Compound  Symmetry  System  Method  Result  experimental value
rhombohedral S  R-3, #148  at 4 GPa  HSE06+BSE  binding energy of the lowest zero-momentum exciton 0.309 eV; real part of the complex refractive index at 589 nm with excitonic effects 2.902  S (Fddd) at ambient pressure: refractive index = 2.038 (native sulphur)
C3H7PO2  P-1, #2  at 3 GPa  HSE06+BSE  binding energy of the lowest zero-momentum exciton 2.354 eV; energy of the lowest optically active exciton 2.955 eV; real part of the complex refractive index at 589 nm with excitonic effects 1.880  -
SeO2  P212121  at 2 GPa  HSE06+BSE  binding energy of the lowest zero-momentum exciton 0.925 eV; energy of the lowest optically active exciton 4.183 eV; real part of the complex refractive index at 589 nm with excitonic effects 2.252  SeO2 (P42/mbc) at ambient pressure: refractive index = 1.76 (at 589 nm)
YAl3B4O12  R32, #155  at 16 GPa  G0W0+BSE  binding energy of the lowest zero-momentum exciton 1.408 eV; energy of the lowest optically active exciton 7.554 eV; real part of the complex refractive index at 589 nm with excitonic effects 1.771  YAl3B4O12 (R32) at ambient pressure: refractive index = 1.6869 (at 1064 nm, along c)
SrHfSb2O8  P-3, #147  on the lattice of SrHfP2O8  HSE06+BSE  binding energy of the lowest zero-momentum exciton 0.799 eV; energy of the lowest optically active exciton 3.216 eV; photon energy at which the absorption coefficient reaches 10 μm⁻¹ 3.102 eV; power reflection coefficient at 589 nm 12.33 %; refractive index n (λ = 589 nm) 2.083  -
wakefieldite (YVO4)  -  -  HSE06+BSE  binding energy of the lowest zero-momentum exciton 1.337 eV; energy of the lowest optically active exciton 3.638 eV; real part of the complex refractive index at 589 nm with excitonic effects 2.076  refractive index = 2.1 (tetragonal, single crystal, average index)